1. α-cristobalite SiO₂(101) slab bearing 4.9 single silanols (≡Si-OH) per square nanometer of surface, band of the antisymmetric Al-C stretch of CH3 bonded to two Al (mixed with the symmetric Al-C stretch of CH3 bonded to Al; one mode per cell) at the reacting site after the step O-SiMe3* + Al2Me6 → O-Al2Me5* + SiMe4 (earlier: SiMe3(NMe2) binds at O-H and loses NMe2 as HNMe2), 1.6 nm² supercell: PBEsol (remark: not checked against measurements; the product may have lower forms) infrared intensity (per cell, field normal to the surface) 3.2 km/mol
2. amorphous InGaZnO₄ with 6.9 OH/nm², band of the O-H stretch of weakly hydrogen-bonded OH bonded to Ga and In (one mode per cell) at the reacting site after the step O-H* + Si(OEt)4 → O-Si(OEt)3* + EtOH, 1.2 nm² supercell: PBEsol (remark: not checked against measurements; one small patch, and a learned potential made the glass; the product may have lower forms) infrared intensity (per cell, field normal to the surface) 26 km/mol
3. β-phase Si₃N₄ (0001) surface with areal densities of 6.0 NH₂/nm² and 6.0 NH/nm², band of the Si-N stretch of NH2 bonded to Si (mixed with the motion of the slab's own bonds; 6 modes per cell) at the reacting site before the step N-MoF5* + NH3 → N-MoF4(NH2)* + HF (earlier: MoF6 binds at N-H and loses F as HF; one surface proton had also moved), 1.5 nm² supercell: rev-vdW-DF2 (remark: not checked against measurements; less sure, as it couples to atoms that were held) infrared intensity (per cell, field normal to the surface) 69 km/mol
4. hydroxylated m-HfO₂(001) surface at a bridging OH coverage of 7.6 nm⁻², band of the antisymmetric Hf-O stretch of O bonded to two Hf and Mo (mixed with the skeletal bend at Mo bonded to Cl and five O; skeletal bend at Hf bonded to seven O; one mode per cell) at the reacting site after the step O-H* + MoO2Cl2 → O-MoO2Cl* + HCl, 1.1 nm² supercell: rev-vdW-DF2 (remark: not checked against measurements; the product may have lower forms; less sure, as it couples to atoms that were held) infrared intensity (per cell, field normal to the surface) 42 km/mol